First-principles data

At the r2SCAN+rVV10 level, the reaction Ga-O + HBr → Ga-Br + H-O of one molecule with one Ga-O bond in InGaZnO4 glass (single site picked for low TS energy, d(Ga–O) = 2 Å, attacked Ga coordination 5 O, leaving O coordination 2 Ga + 2 In, angles to the bond at that O = 93°, 100°, 121°) (remark: this method missed its lab check on reaction energies; a learned potential made the glass; other bonds change too; the search is unsure in glasses with a metal; the molecule falls apart with no barrier; the attacked bond doesn't fully break; includes a lasting rearrangement of the glass) shows a free energy of reaction (each gas at 1 bar, 25 °C) of -0.04 eV, a free energy of reaction (each gas at 1 bar, 400 °C) of 0.56 eV and a free energy of reaction (each gas at 1 bar, 900 °C) of 1.34 eV.
According to r2SCAN+rVV10, the reaction As-Se + HF → As-F + H-Se of one molecule with one As-Se bond in amorphous As2Se3 (at one 2.49 Å bond picked for a low transition state, with the attacked As bonded to 3 Se, and the leaving Se to 2 As at an angle of 90° to the bond) (remark: this method missed its lab check on reaction energies; a learned potential made the glass) has a free energy of reaction (each gas at 1 bar, 25 °C) of 0.70 eV, a free energy of reaction (each gas at 1 bar, 400 °C) of 1.21 eV and a free energy of reaction (each gas at 1 bar, 900 °C) of 1.86 eV.
According to r2SCAN+rVV10, the reaction Si-F + H2S → Si-SH + HF of one molecule with one Si-F bond in fluorosilicate glass (SiOF) with 7% F (modelled as Si36F8O68) (at one 1.58 Å bond picked as typical, with the attacked Si bonded to F at 1.58, O at 1.60, O at 1.60 and O at 1.62 Å, and the leaving F to 1 Si) (remark: this method missed its lab check on reaction energies; the glass is a bond-switching model) has a free energy of reaction (each gas at 1 bar, with the by-product removed to the gas, 25 °C) of 1.11 eV, a free energy of reaction (each gas at 1 bar, with the by-product removed to the gas, 400 °C) of 1.14 eV and a free energy of reaction (each gas at 1 bar, with the by-product removed to the gas, 900 °C) of 1.16 eV.
According to r2SCAN+rVV10, the reaction Ge-O + NH3 → Ge-NH2 + H-O of one molecule with one Ge-O bond in amorphous GeO2 (at one 1.75 Å bond picked for a low transition state, with the attacked Ge bonded to 4 O, and the leaving O to 2 Ge at an angle of 160° to the bond) (remark: this method missed its lab check on reaction energies; a learned potential made the glass; the product is barely a minimum) has a free energy of reaction (each gas at 1 bar, 25 °C) of 0.27 eV, a free energy of reaction (each gas at 1 bar, 400 °C) of 0.90 eV and a free energy of reaction (each gas at 1 bar, 900 °C) of 1.71 eV.
At the r2SCAN+rVV10 level, the reaction Si-O + H2 → Si-H + H-O of one molecule with one Si-O bond in Si4O5N2 glass (attack at the Si of one SiO2N2 unit, 1.65 Å bond taken as typical, leaving O shared by 2 Si with a bridging angle of 139°) (remark: this method missed its lab check on reaction energies; a learned potential made the glass) shows a free energy of reaction (each gas at 1 bar, 25 °C) of 2.59 eV, a free energy of reaction (each gas at 1 bar, 400 °C) of 3.07 eV and a free energy of reaction (each gas at 1 bar, 900 °C) of 3.71 eV.
According to r2SCAN+rVV10, the reaction Sr-O + NH3 → Sr-NH2 + H-O of one molecule with one Sr-O bond in SrTiO3 glass (at one 2.79 Å bond picked as typical, with the attacked Sr bonded to 8 O, and the leaving O to 3 Ti and 2 Sr at angles of 75°, 83°, 88° and 161° to the bond) (remark: this method missed its lab check on reaction energies; a learned potential made the glass; other bonds change too; the search is unsure in glasses with a metal; the attacked bond doesn't fully break) has a free energy of reaction (each gas at 1 bar, 25 °C) of 1.80 eV, a free energy of reaction (each gas at 1 bar, 400 °C) of 2.46 eV and a free energy of reaction (each gas at 1 bar, 900 °C) of 3.30 eV.
According to r2SCAN+rVV10, the reaction W-O + HCl → W-Cl + H-O of one molecule with one W-O bond in amorphous WO3 (at one 1.7 Å bond picked for a low transition state, with the attacked W bonded to 4 O, and the leaving O to 1 W) (remark: this method missed its lab check on reaction energies; a learned potential made the glass; other bonds change too; its cells are open ones, with large voids; the search is unsure in glasses with a metal; the molecule splits at another bond first; the attacked bond doesn't fully break) has a free energy of reaction (each gas at 1 bar, 25 °C) of -0.63 eV, a free energy of reaction (each gas at 1 bar, 400 °C) of -0.05 eV and a free energy of reaction (each gas at 1 bar, 900 °C) of 0.68 eV.
According to r2SCAN+rVV10, the reaction Si-O + NH3 → Si-NH2 + H-O of one molecule with one Si-O bond in amorphous Hf2Si2O5N2 (at one 1.59 Å bond picked for a low transition state, with the attacked Si bonded to 3 O and 1 N, and the leaving O to 1 Si and 1 Hf at an angle of 132° to the bond) (remark: this method missed its lab check on reaction energies; a learned potential made the glass; other bonds change too; the search is unsure in glasses with a metal) has a free energy of reaction (each gas at 1 bar, 25 °C) of 0.55 eV, a free energy of reaction (each gas at 1 bar, 400 °C) of 1.21 eV and a free energy of reaction (each gas at 1 bar, 900 °C) of 2.05 eV.
At the r2SCAN+rVV10 level, the reaction La-O + HCl → La-Cl + H-O of one molecule with one La-O bond in La2Si2O7 glass (one site picked for a low TS, d(La–O) = 2.43 Å, CN(attacked La) = 9 O, CN(leaving O) = 1 Si + 2 La, angles to the bond at O = 103°, 110°) (remark: this method missed its lab check on reaction energies; a learned potential made the glass; other bonds change too; the search is unsure in glasses with a metal; the molecule falls apart with no barrier; the attacked bond doesn't fully break) shows a free energy of reaction (each gas at 1 bar, 25 °C) of -0.88 eV, a free energy of reaction (each gas at 1 bar, 400 °C) of -0.31 eV and a free energy of reaction (each gas at 1 bar, 900 °C) of 0.41 eV.
At the r2SCAN+rVV10 level, the reaction Hf-O + HCl → Hf-Cl + H-O of one molecule with one Hf-O bond in HfAl2O5 glass (one representative site: d(Hf–O) = 2.27 Å, attacked Hf neighbors 7 O, leaving O neighbors 3 Al + 1 Hf, ∠Hf–O–X = 79°, 100°, 125° from this bond) (remark: this method missed its lab check on reaction energies; a learned potential made the glass; other bonds change too; the search is unsure in glasses with a metal; the molecule falls apart with no barrier) shows a free energy of reaction (each gas at 1 bar, 25 °C) of 1.96 eV, a free energy of reaction (each gas at 1 bar, 400 °C) of 2.59 eV and a free energy of reaction (each gas at 1 bar, 900 °C) of 3.41 eV.
At the r2SCAN+rVV10 level, the reaction Si-O + HCl → Si-Cl + H-O of one molecule with one Si-O bond in Zn2SiO4 glass (one scissile bond (1.63 Å, chosen for a low TS), attacked Si center bound to 4 O, leaving-group O to 1 Si and 2 Zn at 98° and 110° to the scissile bond) (remark: this method missed its lab check on reaction energies; a learned potential made the glass; other bonds change too; the search is unsure in glasses with a metal; the molecule splits at another bond first) shows a free energy of reaction (each gas at 1 bar, 25 °C) of 1.99 eV, a free energy of reaction (each gas at 1 bar, 400 °C) of 2.58 eV and a free energy of reaction (each gas at 1 bar, 900 °C) of 3.34 eV.
According to r2SCAN+rVV10, the reaction Ge-Ge + CH3OH → Ge-OCH3 + H-Ge of one molecule with one Ge-Ge bond in GeSe glass (at a 2.52 Å bond chosen for low transition-state and product energies, attacked Ge: 3 Se + 1 Ge, leaving Ge: 2 Se + 2 Ge at 96°, 102° and 140° to the bond) (remark: this method missed its lab check on reaction energies; a learned potential made the glass) has a free energy of reaction (each gas at 1 bar, 25 °C) of 1.10 eV, a free energy of reaction (each gas at 1 bar, 400 °C) of 1.79 eV and a free energy of reaction (each gas at 1 bar, 900 °C) of 2.66 eV.